Calculated properties

[collision-limit rate theory on ωB97M-V//ωB97X-D3(BJ)] the gas-phase ligand exchange ZrHCl3 + AlH3 → ZrH2Cl2 + AlH2Cl (remark: not checked against measurements; no saddle was found, and the real rate may be far lower; the pair may be trapped as a complex): decadic logarithm of an upper limit on the reaction rate constant in cm³ per molecule per second at 100 °C in the high-pressure limit = -14.8, decadic logarithm of an upper limit on the reaction rate constant in cm³ per molecule per second at 200 °C in the high-pressure limit = -13.4, decadic logarithm of an upper limit on the reaction rate constant in cm³ per molecule per second at 300 °C in the high-pressure limit = -12.4, decadic logarithm of an upper limit on the reaction rate constant in cm³ per molecule per second at 400 °C in the high-pressure limit = -11.8
[collision-limit rate theory on PBE0-D3(BJ)//ωB97X-D3(BJ)] exchange reaction Ti(CH3)2Br2(g) + Al(CH3)3(g) → Ti(CH3)3Br(g) + Al(CH3)2Br(g) (remark: not checked against measurements; no saddle was found, and the real rate may be far lower): decadic logarithm of an upper limit on the reaction rate constant in cm³ per molecule per second at 100 °C in the high-pressure limit = -11.4, decadic logarithm of an upper limit on the reaction rate constant in cm³ per molecule per second at 200 °C in the high-pressure limit = -10.8, decadic logarithm of an upper limit on the reaction rate constant in cm³ per molecule per second at 300 °C in the high-pressure limit = -10.5, decadic logarithm of an upper limit on the reaction rate constant in cm³ per molecule per second at 400 °C in the high-pressure limit = -10.2
[collision-limit rate theory on ωB97M-V//ωB97X-D3(BJ)] gas-phase reaction RhClF2 + HF → RhF3 + HCl (remark: this method missed its lab check on rates; no saddle was found, and the real rate may be far lower): decadic logarithm of an upper limit on the reaction rate constant in cm³ per molecule per second at 100 °C in the high-pressure limit = -20.4, decadic logarithm of an upper limit on the reaction rate constant in cm³ per molecule per second at 200 °C in the high-pressure limit = -18.0, decadic logarithm of an upper limit on the reaction rate constant in cm³ per molecule per second at 300 °C in the high-pressure limit = -16.4, decadic logarithm of an upper limit on the reaction rate constant in cm³ per molecule per second at 400 °C in the high-pressure limit = -15.3
[collision-limit rate theory on PBE0-D3(BJ)//ωB97X-D3(BJ)] exchange reaction Al(C2H5)Cl2(g) + Zn(C2H5)2(g) → Al(C2H5)2Cl(g) + Zn(C2H5)Cl(g) (remark: not checked against measurements; no saddle was found, and the real rate may be far lower): decadic logarithm of an upper limit on the reaction rate constant in cm³ per molecule per second at 100 °C in the high-pressure limit = -9.7, decadic logarithm of an upper limit on the reaction rate constant in cm³ per molecule per second at 200 °C in the high-pressure limit = -9.7, decadic logarithm of an upper limit on the reaction rate constant in cm³ per molecule per second at 300 °C in the high-pressure limit = -9.7, decadic logarithm of an upper limit on the reaction rate constant in cm³ per molecule per second at 400 °C in the high-pressure limit = -9.8
[collision theory for hard spheres 5 Å across] gas-phase oxidative addition NbHCp2 + H2 → NbH3Cp2 (remark: not checked against measurements; no saddle was found, and the real rate may be far lower; the pair may lose H2 instead; needs a change of spin, so may be far slower; may be far slower at low pressure): upper limit of log10 of the reaction rate constant in cm³ per molecule per second (S = 0 pathway, 100 °C, P → ∞) = -8.8, upper limit of log10 of the reaction rate constant in cm³ per molecule per second (S = 0 pathway, 200 °C, P → ∞) = -8.8, upper limit of log10 of the reaction rate constant in cm³ per molecule per second (S = 0 pathway, 300 °C, P → ∞) = -8.7, upper limit of log10 of the reaction rate constant in cm³ per molecule per second (S = 0 pathway, 400 °C, P → ∞) = -8.7
[collision theory for hard spheres 5 Å across] protolysis of Zr(N(CH3)2)4 by HCl in the gas phase, giving Zr(N(CH3)2)3Cl and HN(CH3)2 (remark: not checked against measurements; no saddle was found, and the real rate may be far lower): decadic logarithm of an upper limit on the reaction rate constant in cm³ per molecule per second at 100 °C in the high-pressure limit = -9.4, decadic logarithm of an upper limit on the reaction rate constant in cm³ per molecule per second at 200 °C in the high-pressure limit = -9.4, decadic logarithm of an upper limit on the reaction rate constant in cm³ per molecule per second at 300 °C in the high-pressure limit = -9.3, decadic logarithm of an upper limit on the reaction rate constant in cm³ per molecule per second at 400 °C in the high-pressure limit = -9.3
[collision-limit rate theory on r2SCAN-D4//ωB97X-D3(BJ)] SnCl2(g) + (CH3)2NNH2(g) → Sn(CH3N(CH3)NH)Cl(g) + HCl(g) (remark: the same calculation in ωB97M-V missed its lab check on rates; no saddle was found, and the real rate may be far lower): decadic logarithm of an upper limit on the reaction rate constant in cm³ per molecule per second at 100 °C in the high-pressure limit = -20.7, decadic logarithm of an upper limit on the reaction rate constant in cm³ per molecule per second at 200 °C in the high-pressure limit = -18.7, decadic logarithm of an upper limit on the reaction rate constant in cm³ per molecule per second at 300 °C in the high-pressure limit = -17.4, decadic logarithm of an upper limit on the reaction rate constant in cm³ per molecule per second at 400 °C in the high-pressure limit = -16.4
[collision-limit rate theory on PBE0-D3(BJ)//ωB97X-D3(BJ)] the gas-phase ligand exchange TiHCpCl2 + AlH3 → TiH2CpCl + AlH2Cl (remark: not checked against measurements; no saddle was found, and the real rate may be far lower; the pair may be trapped as a complex): decadic logarithm of an upper limit on the reaction rate constant in cm³ per molecule per second at 100 °C in the high-pressure limit = -12.8, decadic logarithm of an upper limit on the reaction rate constant in cm³ per molecule per second at 200 °C in the high-pressure limit = -11.8, decadic logarithm of an upper limit on the reaction rate constant in cm³ per molecule per second at 300 °C in the high-pressure limit = -11.2, decadic logarithm of an upper limit on the reaction rate constant in cm³ per molecule per second at 400 °C in the high-pressure limit = -10.7
[collision-limit rate theory on ωB97M-V//ωB97X-D3(BJ)] the gas-phase protolysis Sc(CH3O)2Cl + CH3OH → Sc(CH3O)3 + HCl (remark: this method missed its lab check on rates; no saddle was found, and the real rate may be far lower): decadic logarithm of an upper limit on the reaction rate constant in cm³ per molecule per second at 100 °C in the high-pressure limit = -16.3, decadic logarithm of an upper limit on the reaction rate constant in cm³ per molecule per second at 200 °C in the high-pressure limit = -15.0, decadic logarithm of an upper limit on the reaction rate constant in cm³ per molecule per second at 300 °C in the high-pressure limit = -14.1, decadic logarithm of an upper limit on the reaction rate constant in cm³ per molecule per second at 400 °C in the high-pressure limit = -13.5
[collision-limit rate theory on PW6B95-D3(BJ)//ωB97X-D3(BJ)] gas-phase reaction In(CH3O)F2 + CH3OH → In(CH3O)2F + HF (remark: the same calculation in ωB97M-V missed its lab check on rates; no saddle was found, and the real rate may be far lower): decadic logarithm of an upper limit on the reaction rate constant in cm³ per molecule per second at 100 °C in the high-pressure limit = -14.5, decadic logarithm of an upper limit on the reaction rate constant in cm³ per molecule per second at 200 °C in the high-pressure limit = -13.7, decadic logarithm of an upper limit on the reaction rate constant in cm³ per molecule per second at 300 °C in the high-pressure limit = -13.2, decadic logarithm of an upper limit on the reaction rate constant in cm³ per molecule per second at 400 °C in the high-pressure limit = -12.8
[collision-limit rate theory on ωB97M-V//ωB97X-D3(BJ)] the gas-phase protolysis ScCl3 + HBr → ScBrCl2 + HCl (remark: this method missed its lab check on rates; no saddle was found, and the real rate may be far lower): decadic logarithm of an upper limit on the reaction rate constant in cm³ per molecule per second at 100 °C in the high-pressure limit = -9.6, decadic logarithm of an upper limit on the reaction rate constant in cm³ per molecule per second at 200 °C in the high-pressure limit = -9.6, decadic logarithm of an upper limit on the reaction rate constant in cm³ per molecule per second at 300 °C in the high-pressure limit = -9.6, decadic logarithm of an upper limit on the reaction rate constant in cm³ per molecule per second at 400 °C in the high-pressure limit = -9.5
[collision-limit rate theory on PW6B95-D3(BJ)//ωB97X-D3(BJ)] SnCl2(g) + (CH3)3CNH2(g) → Sn((CH3)3CNH)Cl(g) + HCl(g) (remark: the same calculation in ωB97M-V missed its lab check on rates; no saddle was found, and the real rate may be far lower): decadic logarithm of an upper limit on the reaction rate constant in cm³ per molecule per second at 100 °C in the high-pressure limit = -21.7, decadic logarithm of an upper limit on the reaction rate constant in cm³ per molecule per second at 200 °C in the high-pressure limit = -19.5, decadic logarithm of an upper limit on the reaction rate constant in cm³ per molecule per second at 300 °C in the high-pressure limit = -18.0, decadic logarithm of an upper limit on the reaction rate constant in cm³ per molecule per second at 400 °C in the high-pressure limit = -17.0
[collision-limit rate theory on CCSD(T)//ωB97X-D3(BJ)] the gas-phase ligand exchange Ni(CH2CHCH2)Cp + In(CH3)3 → Ni(CH3)Cp + In(CH2CHCH2)(CH3)2 (remark: not checked against measurements; no saddle was found, and the real rate may be far lower; a large T1 diagnostic; one step's saddle wasn't found in DFT; needs a change of spin, so may be far slower; another path, which needs no crossing of spins, may set the rate): base-10 logarithm of an upper bound to the triplet-path bimolecular rate constant in cm³ molecule⁻¹ s⁻¹ at 100 °C in the high-pressure limit = -30.3, base-10 logarithm of an upper bound to the triplet-path bimolecular rate constant in cm³ molecule⁻¹ s⁻¹ at 200 °C in the high-pressure limit = -25.4, base-10 logarithm of an upper bound to the triplet-path bimolecular rate constant in cm³ molecule⁻¹ s⁻¹ at 300 °C in the high-pressure limit = -22.3, base-10 logarithm of an upper bound to the triplet-path bimolecular rate constant in cm³ molecule⁻¹ s⁻¹ at 400 °C in the high-pressure limit = -20.1
[collision theory for hard spheres 5 Å across] gas-phase PH3 activation by Ru(CO)4 through oxidative addition to yield RuH(PH2)(CO)4 (remark: not checked against measurements; no saddle was found, and the real rate may be far lower; may be far slower at low pressure): decadic logarithm of an upper limit on the reaction rate constant in cm³ per molecule per second at 100 °C in the high-pressure limit = -9.4, decadic logarithm of an upper limit on the reaction rate constant in cm³ per molecule per second at 200 °C in the high-pressure limit = -9.3, decadic logarithm of an upper limit on the reaction rate constant in cm³ per molecule per second at 300 °C in the high-pressure limit = -9.3, decadic logarithm of an upper limit on the reaction rate constant in cm³ per molecule per second at 400 °C in the high-pressure limit = -9.3
[collision-limit rate theory on r2SCAN-D4//ωB97X-D3(BJ)] gas-phase ligand exchange TiHCpCl2 + BH3 → TiH2CpCl + BH2Cl (remark: not checked against measurements; no saddle was found, and the real rate may be far lower; the pair may be trapped as a complex): decadic logarithm of an upper limit on the reaction rate constant in cm³ per molecule per second at 100 °C in the high-pressure limit = -22.2, decadic logarithm of an upper limit on the reaction rate constant in cm³ per molecule per second at 200 °C in the high-pressure limit = -19.2, decadic logarithm of an upper limit on the reaction rate constant in cm³ per molecule per second at 300 °C in the high-pressure limit = -17.2, decadic logarithm of an upper limit on the reaction rate constant in cm³ per molecule per second at 400 °C in the high-pressure limit = -15.9
[collision-limit rate theory on PW6B95-D3(BJ)//ωB97X-D3(BJ)] gas-phase ligand exchange Ir(cod)Cp + AlCl3 → Ir(cod)Cl + AlCpCl2, cod: 1,5-cyclooctadiene (remark: not checked against measurements; no saddle was found, and the real rate may be far lower; one step's saddle wasn't found in DFT): decadic logarithm of an upper limit on the reaction rate constant in cm³ per molecule per second at 100 °C in the high-pressure limit = -27.6, decadic logarithm of an upper limit on the reaction rate constant in cm³ per molecule per second at 200 °C in the high-pressure limit = -23.4, decadic logarithm of an upper limit on the reaction rate constant in cm³ per molecule per second at 300 °C in the high-pressure limit = -20.6, decadic logarithm of an upper limit on the reaction rate constant in cm³ per molecule per second at 400 °C in the high-pressure limit = -18.7
[collision-limit rate theory on PBE0-D3(BJ)//ωB97X-D3(BJ)] the gas-phase oxidative addition CoCp(CO) + HBr → CoHCpBr(CO) (remark: the same calculation in ωB97M-V missed its lab check on rates; no saddle was found, and the real rate may be far lower; a species has a lower, rearranged form; needs a change of spin, so may be far slower; another path, which needs no crossing of spins, may set the rate; may be far slower at low pressure): upper limit of log10 of the reaction rate constant in cm³ per molecule per second (S = 0 pathway, 100 °C, P → ∞) = -9.5, upper limit of log10 of the reaction rate constant in cm³ per molecule per second (S = 0 pathway, 200 °C, P → ∞) = -9.5, upper limit of log10 of the reaction rate constant in cm³ per molecule per second (S = 0 pathway, 300 °C, P → ∞) = -9.5, upper limit of log10 of the reaction rate constant in cm³ per molecule per second (S = 0 pathway, 400 °C, P → ∞) = -9.6
[collision-limit rate theory on ωB97M-V//ωB97X-D3(BJ)] exchange reaction ScH2Br(g) + SiH4(g) → ScH3(g) + SiH3Br(g) (remark: not checked against measurements; no saddle was found, and the real rate may be far lower): decadic logarithm of an upper limit on the reaction rate constant in cm³ per molecule per second at 100 °C in the high-pressure limit = -29.6, decadic logarithm of an upper limit on the reaction rate constant in cm³ per molecule per second at 200 °C in the high-pressure limit = -25.3, decadic logarithm of an upper limit on the reaction rate constant in cm³ per molecule per second at 300 °C in the high-pressure limit = -22.5, decadic logarithm of an upper limit on the reaction rate constant in cm³ per molecule per second at 400 °C in the high-pressure limit = -20.5
[collision-limit rate theory on CCSD(T)//ωB97X-D3(BJ)] exchange reaction WH3Cl3(g) + BH3(g) → WH4Cl2(g) + BH2Cl(g) (remark: not checked against measurements; no saddle was found, and the real rate may be far lower; the path was sought to a higher form of the product, so it may be slower): decadic logarithm of an upper limit on the reaction rate constant in cm³ per molecule per second at 100 °C in the high-pressure limit = -9.6, decadic logarithm of an upper limit on the reaction rate constant in cm³ per molecule per second at 200 °C in the high-pressure limit = -9.4, decadic logarithm of an upper limit on the reaction rate constant in cm³ per molecule per second at 300 °C in the high-pressure limit = -9.3, decadic logarithm of an upper limit on the reaction rate constant in cm³ per molecule per second at 400 °C in the high-pressure limit = -9.2
[collision theory for hard spheres 5 Å across] exchange reaction MoCl5(g) + Al(C2H5)3(g) → Mo(C2H5)Cl4(g) + Al(C2H5)2Cl(g) (remark: not checked against measurements; no saddle was found, and the real rate may be far lower; one step's saddle wasn't found in DFT): decadic logarithm of an upper limit on the reaction rate constant in cm³ per molecule per second at 100 °C in the high-pressure limit = -9.6, decadic logarithm of an upper limit on the reaction rate constant in cm³ per molecule per second at 200 °C in the high-pressure limit = -9.6, decadic logarithm of an upper limit on the reaction rate constant in cm³ per molecule per second at 300 °C in the high-pressure limit = -9.5, decadic logarithm of an upper limit on the reaction rate constant in cm³ per molecule per second at 400 °C in the high-pressure limit = -9.5
[collision-limit rate theory on PW6B95-D3(BJ)//ωB97X-D3(BJ)] gas-phase reaction TiH3Br + H2 → TiH4 + HBr (remark: the same calculation in ωB97M-V missed its lab check on rates; no saddle was found, and the real rate may be far lower): decadic logarithm of an upper limit on the reaction rate constant in cm³ per molecule per second at 100 °C in the high-pressure limit = -37.5, decadic logarithm of an upper limit on the reaction rate constant in cm³ per molecule per second at 200 °C in the high-pressure limit = -31.5, decadic logarithm of an upper limit on the reaction rate constant in cm³ per molecule per second at 300 °C in the high-pressure limit = -27.5, decadic logarithm of an upper limit on the reaction rate constant in cm³ per molecule per second at 400 °C in the high-pressure limit = -24.8